Calculated properties

At the r2SCAN meta-GGA level, the (001) face of Ga2Pt4Sr (space group P42/mnm) (d_slab = 8.0 Å) (remark: doubtful) shows an average DOS within approximately ±0.2 eV of the Fermi level of 0.360 states/eV per atom.

According to r2SCAN meta-GGA, Bi2ScZr3La4Sb2 (space group C2) has an average DOS within approximately ±0.4 eV of the Fermi level of 1.222 states/eV per atom.

According to DFT (PBEsol), the (0001) face of Fe3Mn (space group P63/mmc) (d_slab = 9.7 Å) (remark: doubtful) has a magnetization M of 0.3 μB/atom.

At the HSEsol level, a (100)-oriented film of CoZrHfAs (film thickness ~10 Å, plane indexed on the ordered lattice, Bi replacing the outermost As atoms) shows an E_vac − EF of 4.1 eV.